First-principles data

binary-encounter-Bethe (BEB) theory on G0W0 levels//ωB97X-D3(BJ) run on gaseous c-C4F8, name: octafluorocyclobutane (remark: not checked against measurements) finished: total electron-impact ionization cross section at 15 eV = 0.160 Å², total electron-impact ionization cross section at 20 eV = 1.47 Å², total electron-impact ionization cross section at 30 eV = 5.78 Å², total electron-impact ionization cross section at 50 eV = 11.1 Å², total electron-impact ionization cross section at 70 eV = 13.5 Å², total electron-impact ionization cross section at 100 eV = 14.7 Å²